Computed values

| formula | space group | system | theory | IP [eV] |
|---|---|---|---|---|
| In2Al3P2As3 | C2 | (100) surface, 9.1 Å film | r²SCAN | 4.83 |